Simulation summary

crystal, symmetry, case, theory, E_vac − EF [eV]
rhombohedral Zr₂ZnAl₃, No. 166, (123̄2) surface, r2SCAN meta-GGA, 3.95
tetragonal Pt₅SnSi, No. 123, (113) surface, r2SCAN meta-GGA, 5.04